First-principles data

Q: What does r2SCAN give for a (10-10) film of BaO (thickness t ≈ 8 Å)?
A: The E_vac − E_CBM is 0.80 eV.

Task: estimate the HSEsol+SOC result for the (100) surface of RbMgSb (P4/nmm) (21.8 Å film).
Answer: E_vac − E_CBM 2.29 eV

Q: What does sX-LDA give for a sheet of Ge2Si10H3 (Cl substitution at the outermost H sites)?
A: The E_vac − E_CBM is 5.32 eV.

Task: estimate the HSE06 result for the (11-20) surface plane of rhombohedral AuBa2N (No. 166) (10.0 Å slab).
Answer: E_vac − E_CBM 2.00 eV

Q: What does PBEsol give for the (100) surface plane of orthorhombic Zn2HgS3 (No. 44) (5.8 Å slab)?
A: The E_vac − E_CBM is 4.09 eV.

Task: estimate the LDA result for a (110) film of ordered Mg0.5Zn0.5Te (thickness t ≈ 11 Å).
Answer: E_vac − E_CBM 3.66 eV

Task: estimate the HSE06 result for the (100) surface plane of tetragonal SnAg2BeSe4 (No. 82) (8.8 Å slab).
Answer: E_vac − E_CBM 3.67 eV

Q: What does PBEsol give for the (11-20) surface plane of rhombohedral WSiC2 (No. 160) (6.2 Å slab)?
A: The E_vac − E_CBM is 4.71 eV.

Q: What does r2SCAN give for a sheet of Hf3SSe2Te3?
A: The E_vac − E_CBM is 4.65 eV.

Task: estimate the HSE06 result for the (11-20) surface of KYO2 (P63/mmc) (3.4 Å film).
Answer: E_vac − E_CBM 1.12 eV

Q: What does PBEsol give for the (001) surface of CsI4 (P21/c) (15.3 Å film)?
A: The E_vac − E_CBM is 3.72 eV.

Q: What does PBEsol give for the (010) surface plane of orthorhombic Hg2CdS2Se (No. 36) (3.6 Å slab)?
A: The E_vac − E_CBM is 4.25 eV.